First-principles data

| crystal | case | functional | remark | result |
|---|---|---|---|---|
| gas-phase ion-pair formation e⁻ + Ir(allyl)(CO) → Ir(CO)⁻ + allyl⁺ + e⁻ | - | r²SCAN-D4//ωB97X-D3(BJ) | not checked against measurements | thermochemical threshold energy at 0 K 9.91 eV |
| elementary step SiBr3N(CH3)2* + * → SiBr2N(CH3)2* + Br* on TaSi2(10-12) with Si termination | - | rev-vdW-DF2 | - | Si-Br distance in the transition state (breaking bond) 2.59 Å; magnitude of the transition state's imaginary frequency (rigid slab) 67 cm-1; net Bader charge on the adsorbate in the transition state -0.54 e; zero-point correction to the forward barrier -0.02 eV |
| bcc Ta | substitutional Ti (Ti_Ta) | r2SCAN | the same calculation in PBEsol missed its lab check | isotropic principal value of the elastic dipole (positive if it expands the crystal) -1.3 eV |
| electron-induced dipolar dissociation of gaseous C2F5 into F⁻ and C2F4⁺ | parent molecule: pentafluoroethyl radical | CCSD(T)//ωB97X-D3(BJ) | not checked against measurements | thermochemical threshold energy at 0 K 9.80 eV |
| gaseous benzotriazole | N atom (bonded to 2 N), isolated molecule | HSE06 ΔSCF on r²SCAN+rVV10 geometries | - | core-level N 1s binding energy (from the vacuum level, calibrated to one measured line) 406.30 eV; core-level N 1s binding-energy shift (relative to N bonded to 3 H in gaseous NH3) 0.78 eV |
| single iridium atom on free-standing graphene with a triple vacancy | where it lands | r²SCAN+rVV10 | - | Bader charge of Ir 0.72 e; shortest Ir-C distance 1.98 Å |
| Cu(Mo) Σ11 (113)/[1-10] symmetric tilt grain boundary, fcc Cu host with Mo at the boundary | one solute atom per 0.85 nm² | PBEsol | only its sign in r2SCAN was checked against measurements | Rice-Wang change in the work of separation per solute atom (negative if embrittling) (solute left where the cleavage finds it) 1.16 eV |
| dehydrated amorphous SiO2 with strained, exposed Si sites and 1.4 free OH/nm² | surface O atom (bonded to Si, and to C of the adsorbate; 1.9 Å below the adsorbate-free surface's top heavy atom) beside reacted hexafluorobutadiene (inserted into a surface Si-O bond), coverage 0.69 per nm² | PBEsol ΔSCF on r²SCAN+rVV10 geometries | its lab check passed, but had no case like this; one small patch, and a learned potential made the glass; the surface is metastable, as it has a lower form; other products may be lower | core-level O 1s binding energy (from the vacuum level of the adsorbate-free surface, calibrated to one measured line) 539.10 eV; core-level O 1s binding-energy shift (relative to the substrate's own line) 0.92 eV |
| amorphous In-Ga-Zn oxide (In:Ga:Zn = 1:2:1) | Zn atom (bonded to 4 O at 1.97 to 2.04 Å), defect-free, quenched sample 2 | LAK on r²SCAN geometries | such values missed their lab check; a learned potential made the glass | quadrupole coupling C_Q of ⁶⁷Zn 19.9 MHz |
| non-crystalline InGaZnO4 formed by cooling at 3 kelvin per picosecond | O atom (bonded to 2 In, 1 Ga and 1 Zn at 1.80 to 2.47 Å), defect-free, quenched sample 3 | HSE06 on r²SCAN geometries | such values missed their lab check; a learned potential made the glass | quadrupole coupling C_Q of ¹⁷O 2.34 MHz |
| the gas-phase dissociative electron attachment e⁻ + tBuNH2 → CH3C(CH2)(CH3)NH2 + H⁻ | parent molecule: tert-butylamine | ωB97M-V//ωB97X-D3(BJ) | not checked against measurements | thermochemical threshold energy at 0 K 3.55 eV |
| the reaction HCN* → CN* + H* on Al/Ni-terminated NiAl(110) precovered with 7.5 Al(CH3) per nm² | 0.94 nm² cell | harmonic transition-state theory on optB88-vdW//rev-vdW-DF2 | the same calculation in rev-vdW-DF2 missed its lab check on clean surfaces' barriers; an adsorbed state may be short-lived; the barrier may be too high, as the path starts above the reactants' lowest state; the saddle has no imaginary mode on a rigid slab; the layer rearranges into a higher form than its reference, and a lower one may exist; may be too fast, as any rise to the separated fragments isn't counted | log10 of the forward rate constant in s⁻¹ (200 °C) -7.1; log10 of the forward rate constant in s⁻¹ (300 °C) -3.4; log10 of the forward rate constant in s⁻¹ (400 °C) -0.8 |